Calculated properties

## Rb2AuF6 (C2/m)
r²SCAN results
electron effective mass: 5.20 electron masses